Calculated properties

According to binary-encounter-Bethe (BEB) theory on G0W0 levels//ωB97X-D3(BJ), gaseous TaBr2 (name: tantalum dibromide) (remark: not checked against measurements; a ground state's spin is unsure) has an electron-impact ionization rate coefficient (Maxwellian electrons, kT = 2 eV) of 8.6e-16 m³/s, an electron-impact ionization rate coefficient (Maxwellian electrons, kT = 3 eV) of 5.6e-15 m³/s, an electron-impact ionization rate coefficient (Maxwellian electrons, kT = 5 eV) of 3e-14 m³/s and an electron-impact ionization rate coefficient (Maxwellian electrons, kT = 10 eV) of 1.3e-13 m³/s. According to binary-encounter-Bethe (BEB) theory on G0W0 levels//ωB97X-D3(BJ), gaseous AlH(NH3) (name: amminehydridoaluminium) (remark: not checked against measurements) has an electron-impact ionization rate coefficient (Maxwellian electrons, kT = 2 eV) of 1.8e-15 m³/s, an electron-impact ionization rate coefficient (Maxwellian electrons, kT = 3 eV) of 7.9e-15 m³/s, an electron-impact ionization rate coefficient (Maxwellian electrons, kT = 5 eV) of 2.9e-14 m³/s and an electron-impact ionization rate coefficient (Maxwellian electrons, kT = 10 eV) of 9.4e-14 m³/s. According to binary-encounter-Bethe (BEB) theory on G0W0 levels//ωB97X-D3(BJ), gaseous SnH3Ph (name: trihydrido(phenyl)tin) (remark: not checked against measurements) has an electron-impact ionization rate coefficient (Maxwellian electrons, kT = 2 eV) of 6.6e-16 m³/s, an electron-impact ionization rate coefficient (Maxwellian electrons, kT = 3 eV) of 5e-15 m³/s, an electron-impact ionization rate coefficient (Maxwellian electrons, kT = 5 eV) of 3e-14 m³/s and an electron-impact ionization rate coefficient (Maxwellian electrons, kT = 10 eV) of 1.5e-13 m³/s. At the binary-encounter-Bethe (BEB) theory on Hartree-Fock orbitals with an ωB97M-V threshold level, gaseous FeH2 (name: iron dihydride) (remark: not checked against measurements) shows an electron-impact ionization rate coefficient (Maxwellian electrons, kT = 2 eV) of 1.9e-16 m³/s. At the binary-encounter-Bethe (BEB) theory on G0W0 levels//ωB97X-D3(BJ) level, gaseous P(vinyl)2 (name: divinylphosphorus) (remark: not checked against measurements) shows an electron-impact ionization rate coefficient (Maxwellian electrons, kT = 2 eV) of 6.8e-16 m³/s, an electron-impact ionization rate coefficient (Maxwellian electrons, kT = 3 eV) of 4.4e-15 m³/s, an electron-impact ionization rate coefficient (Maxwellian electrons, kT = 5 eV) of 2.4e-14 m³/s and an electron-impact ionization rate coefficient (Maxwellian electrons, kT = 10 eV) of 1.1e-13 m³/s. According to binary-encounter-Bethe (BEB) theory on G0W0 levels//ωB97X-D3(BJ), gaseous CoHF (name: fluorohydridocobalt) (remark: not checked against measurements) has an electron-impact ionization rate coefficient (Maxwellian electrons, kT = 2 eV) of 6.9e-17 m³/s, an electron-impact ionization rate coefficient (Maxwellian electrons, kT = 3 eV) of 7.1e-16 m³/s, an electron-impact ionization rate coefficient (Maxwellian electrons, kT = 5 eV) of 5.4e-15 m³/s and an electron-impact ionization rate coefficient (Maxwellian electrons, kT = 10 eV) of 3.1e-14 m³/s. According to binary-encounter-Bethe (BEB) theory on G0W0 levels//ωB97X-D3(BJ), gaseous AsH2(SiH3) (name: (silyl)arsine) (remark: not checked against measurements) has an electron-impact ionization rate coefficient (Maxwellian electrons, kT = 2 eV) of 3.3e-16 m³/s, an electron-impact ionization rate coefficient (Maxwellian electrons, kT = 3 eV) of 2.7e-15 m³/s, an electron-impact ionization rate coefficient (Maxwellian electrons, kT = 5 eV) of 1.7e-14 m³/s and an electron-impact ionization rate coefficient (Maxwellian electrons, kT = 10 eV) of 8.1e-14 m³/s. At the binary-encounter-Bethe (BEB) theory on G0W0 levels//ωB97X-D3(BJ) level, gaseous AlH3(CO) (name: carbonyltrihydridoaluminium) (remark: not checked against measurements) shows an electron-impact ionization rate coefficient (Maxwellian electrons, kT = 2 eV) of 1.9e-16 m³/s, an electron-impact ionization rate coefficient (Maxwellian electrons, kT = 3 eV) of 1.6e-15 m³/s, an electron-impact ionization rate coefficient (Maxwellian electrons, kT = 5 eV) of 1.1e-14 m³/s and an electron-impact ionization rate coefficient (Maxwellian electrons, kT = 10 eV) of 5.5e-14 m³/s. At the binary-encounter-Bethe (BEB) theory on G0W0 levels//ωB97X-D3(BJ) level, gaseous NbF5(thf) (name: pentafluoro(tetrahydrofuran)niobium) (remark: not checked against measurements) shows an electron-impact ionization rate coefficient (Maxwellian electrons, kT = 2 eV) of 1.2e-16 m³/s, an electron-impact ionization rate coefficient (Maxwellian electrons, kT = 3 eV) of 1.6e-15 m³/s, an electron-impact ionization rate coefficient (Maxwellian electrons, kT = 5 eV) of 1.5e-14 m³/s and an electron-impact ionization rate coefficient (Maxwellian electrons, kT = 10 eV) of 1.1e-13 m³/s. At the binary-encounter-Bethe (BEB) theory on G0W0 levels//ωB97X-D3(BJ) level, gaseous IrCp(C2H4) (name: (cyclopentadienyl)(ethylene)iridium) (remark: not checked against measurements) shows an electron-impact ionization rate coefficient (Maxwellian electrons, kT = 2 eV) of 2e-15 m³/s, an electron-impact ionization rate coefficient (Maxwellian electrons, kT = 3 eV) of 1.1e-14 m³/s, an electron-impact ionization rate coefficient (Maxwellian electrons, kT = 5 eV) of 5.2e-14 m³/s and an electron-impact ionization rate coefficient (Maxwellian electrons, kT = 10 eV) of 2.2e-13 m³/s. At the binary-encounter-Bethe (BEB) theory on G0W0 levels//ωB97X-D3(BJ) level, gaseous MoO2S (name: dioxosulfidomolybdenum) (remark: not checked against measurements) shows an electron-impact ionization rate coefficient (Maxwellian electrons, kT = 2 eV) of 3.3e-16 m³/s, an electron-impact ionization rate coefficient (Maxwellian electrons, kT = 3 eV) of 2.7e-15 m³/s, an electron-impact ionization rate coefficient (Maxwellian electrons, kT = 5 eV) of 1.7e-14 m³/s and an electron-impact ionization rate coefficient (Maxwellian electrons, kT = 10 eV) of 8.4e-14 m³/s. According to binary-encounter-Bethe (BEB) theory on Hartree-Fock orbitals with an ωB97M-V threshold, gaseous YCp2(SH) (name: bis(cyclopentadienyl)(sulfanyl)yttrium) (remark: not checked against measurements) has an electron-impact ionization rate coefficient (Maxwellian electrons, kT = 2 eV) of 1.5e-15 m³/s, an electron-impact ionization rate coefficient (Maxwellian electrons, kT = 3 eV) of 9.5e-15 m³/s, an electron-impact ionization rate coefficient (Maxwellian electrons, kT = 5 eV) of 5.1e-14 m³/s and an electron-impact ionization rate coefficient (Maxwellian electrons, kT = 10 eV) of 2.3e-13 m³/s.